Simulation summary

Crystal & System & Functional & Remark & Result \\
\hline
interstitial H near the interface of SiO2 on Si0.75Ge0.25(110) strained to Si & 0.1 Å into the Si0.75Ge0.25 from interface 2, bonded to 1 O at charge +1, bonded to 1 Si at charge -1 & HSE06 & one site in one model; a metastable level; this method missed its lab check & thermodynamic charge transition level ε(0/-1) referenced to the Si0.75Ge0.25 valence band maximum 0.23 eV; EC − Et (0/-1, Si0.75Ge0.25) 0.66 eV; 0/-1 CTL referenced to the VBM of amorphous SiO2 4.10 eV; energy from the 0/-1 transition level up to the amorphous SiO2 CBM 3.37 eV \\
a Ge vacancy near the interface of pseudomorphic Si0.75Ge0.25 on Si(001) & 3.4 Å into the Si0.75Ge0.25 from interface 1, at a site bonded to 2 Ge + 2 Si & HSE06 & one site in one model; includes a wider rearrangement of the stack; this method missed its lab check & thermodynamic charge transition level ε(0/-1) referenced to the Si0.75Ge0.25 valence band maximum 0.50 eV; EC − Et (0/-1, Si0.75Ge0.25) 0.41 eV; thermodynamic transition level ε(0/-1) relative to the Si valence band maximum 0.76 eV; trap depth below the Si conduction band, 0/-1 transition 0.36 eV; thermodynamic charge transition level ε(-1/-2) referenced to the Si0.75Ge0.25 valence band maximum 0.66 eV; EC − Et (-1/-2, Si0.75Ge0.25) 0.25 eV \\
a Si dangling bond (backed by one Ge, one O and one Si) with added S near the interface of HfO2/SiO2 on Si0.75Ge0.25(001) strained to Si & 0.6 Å into the Si0.75Ge0.25 from interface 1, the upper (001) face of Si0.75Ge0.25 against SiO2 & r2SCAN & one site in one model; a lower structure may be missing; the passivant also bonds to other atoms; the defect moves or rebonds away from this site; the same calculation in HSE06 missed its lab check & thermodynamic charge transition level ε(+1/-1) referenced to the Si0.75Ge0.25 valence band maximum 0.04 eV \\